{"formula": "gaseous Fe(C4H6)(CO)3", "case": "name: (butadiene)tricarbonyliron", "xc": "binary-encounter-Bethe (BEB) theory on G0W0 levels//ωB97X-D3(BJ)", "remark": "not checked against measurements", "total electron-impact ionization cross section at the peak [Å²]": 23.1, "electron energy at the ionization cross section maximum [eV]": 88}
{"formula": "gaseous Al(OiPr)", "case": "name: isopropoxoaluminium", "xc": "binary-encounter-Bethe (BEB) theory on G0W0 levels//ωB97X-D3(BJ)", "remark": "this method missed its lab check", "total electron-impact ionization cross section at the peak [Å²]": 13.9}
{"formula": "gaseous SiFClBr2", "case": "name: dibromochlorofluorosilane", "xc": "binary-encounter-Bethe (BEB) theory on G0W0 levels//ωB97X-D3(BJ)", "remark": "this method missed its lab check", "total electron-impact ionization cross section at the peak [Å²]": 14.5}
{"formula": "gaseous AsH(NHMe)2", "case": "name: bis(methylamino)arsine", "xc": "binary-encounter-Bethe (BEB) theory on Hartree-Fock orbitals with an ωB97M-V threshold", "remark": "this method missed its lab check", "total electron-impact ionization cross section at the peak [Å²]": 14.4}
{"formula": "gaseous GeH3Ph", "case": "name: phenylgermane", "xc": "binary-encounter-Bethe (BEB) theory on Hartree-Fock orbitals with an ωB97M-V threshold", "remark": "this method missed its lab check", "total electron-impact ionization cross section at the peak [Å²]": 16.8}
{"formula": "gaseous SnCl(OEt)", "case": "name: chloro(ethoxo)tin", "xc": "binary-encounter-Bethe (BEB) theory on Hartree-Fock orbitals with an ωB97M-V threshold", "remark": "this method missed its lab check", "total electron-impact ionization cross section at the peak [Å²]": 13.7}
{"formula": "gaseous OsH4", "case": "name: osmium tetrahydride", "xc": "binary-encounter-Bethe (BEB) theory on G0W0 levels//ωB97X-D3(BJ)", "remark": "not checked against measurements", "total electron-impact ionization cross section at the peak [Å²]": 8.86, "electron energy at the ionization cross section maximum [eV]": 65}
{"formula": "gaseous BClI", "case": "name: chloroiodoboron", "xc": "binary-encounter-Bethe (BEB) theory on Hartree-Fock orbitals with an ωB97M-V threshold", "remark": "this method missed its lab check", "total electron-impact ionization cross section at the peak [Å²]": 10.0}